Calculated properties

Within rev-vdW-DF2, the reaction TiHN* → TiH* + N* on N/Ti-terminated TiN(100) (remark: this method missed its lab check; the saddle has no imaginary mode on a rigid slab) is found to have a reaction barrier measured from the adsorbed reactant of 3.19 eV.
CH3CC_ads → CH2CC_ads + H_ads on aluminum-terminated theta-phase CuAl2(001) was studied in rev-vdW-DF2 (remark: this method missed its lab check; the surface itself rearranges), where its reaction barrier measured from the adsorbed reactant equals 1.16 eV.
Within r2SCAN+rVV10//rev-vdW-DF2, the reaction MoO2(CH3)F* → MoO2F* + CH3* on Mo(110) (remark: the same calculation in rev-vdW-DF2 missed its lab check) is found to have a reaction barrier measured from the adsorbed reactant of 0.24 eV.
NH3* → NH2* + H* on Rh(111) precovered with 6.0 NH/nm² (1.01 nm² surface supercell) was studied in optB88-vdW//rev-vdW-DF2 (remark: the same calculation in rev-vdW-DF2 missed its lab check on clean surfaces' barriers), where its reaction barrier measured from the adsorbed reactant equals 1.26 eV, its reverse E_a relative to isolated adsorbed products equals 0.93 eV, its saddle-point energy with respect to the gaseous reactant equals 0.56 eV and its transition-state destabilization relative to the clean surface, both energies referenced to the gas (positive = less stable) equals 0.27 eV.
the reaction cyclo[C(CH3)(SiCl2)CHCHCHCH]* → cyclo[C(CH3)(SiCl)CHCHCHCH]* + Cl* on Sc/Si-terminated ScSi(010) (axes c < a < b) was studied in optB88-vdW//rev-vdW-DF2 (remark: the same calculation in rev-vdW-DF2 missed its lab check), where its reaction barrier measured from the adsorbed reactant equals 0.30 eV.
the elementary step CH3CH(CH3)NCHCH* + * → CH3C(CH3)NCHCH* + H* on NiSi2(111) with Si termination was studied in optB88-vdW//rev-vdW-DF2 (remark: the same calculation in rev-vdW-DF2 missed its lab check), where its reaction barrier measured from the adsorbed reactant equals 1.43 eV.
Within RPBE//rev-vdW-DF2, *CH3CH2CH3 → *CH3CH2CH2 + *H on the Co/Si-terminated CoSi(100) facet (remark: the reactant is unbound in this method, so this means little) is found to have a reaction barrier measured from the adsorbed reactant of 0.89 eV.
Within r2SCAN+rVV10//rev-vdW-DF2, the reaction SiH2OCH(CH2N(CH3)2)(CH3)* → SiHOCH(CH2N(CH3)2)(CH3)* + H* on Ni-terminated δ-Ni2Si(100) (axes b < a < c) (remark: the same calculation in rev-vdW-DF2 missed its lab check; the top lies below the separated reactants or products) is found to have a reaction barrier measured from the adsorbed reactant of 0.32 eV.
Within RPBE//rev-vdW-DF2, the reaction N2* → 2 N* on Si-terminated IrSi(011) (axes b < a < c) (remark: a much lower path may exist) is found to have a reaction barrier measured from the adsorbed reactant of 3.54 eV and a saddle-point energy with respect to the gaseous reactant of 3.60 eV.
Within optB88-vdW//rev-vdW-DF2, the reaction HN(CH3)2* → N(CH3)2* + H* on Al-terminated γ-TiAl(110) (remark: the same calculation in rev-vdW-DF2 missed its lab check) is found to have a reaction barrier measured from the adsorbed reactant of 1.08 eV and a saddle-point energy with respect to the gaseous reactant of -0.11 eV.
Within optB88-vdW//rev-vdW-DF2, *RhCl(CO) → *Rh(CO) + *Cl on the Al/Rh-terminated RhAl(110) facet (remark: the same calculation in rev-vdW-DF2 missed its lab check) is found to have a reaction barrier measured from the adsorbed reactant of 0.57 eV.
SiH3CH2CHCH2* → CH2CHCH2* + SiH3* on Si-terminated CoSi2(111) was studied in optB88-vdW//rev-vdW-DF2 (remark: the same calculation in rev-vdW-DF2 missed its lab check), where its reaction barrier measured from the adsorbed reactant equals 1.19 eV and its saddle-point energy with respect to the gaseous reactant equals 0.59 eV.